Simulation summary

* Pd2BiO4 (No. 2): r²SCAN mean Bader charge (Bi) 1.92 e, mean Bader charge (Pd) 1.04 e, mean Bader charge (O) -1.00 e
* SnFe2Sc6 (No. 71): r²SCAN mean Bader charge (Sc) 1.14 e, mean Bader charge (Fe) -2.24 e, mean Bader charge (Sn) -2.37 e